Simulation summary

Calculations on an adsorbed Ni monomer on Al(111) stretched biaxially by 1.5% with RPBE (remark: not checked against measurements) yield a hopping diffusion barrier in the easiest direction of 0.087 eV and a barrier for exchange with a surface atom of 0.075 eV.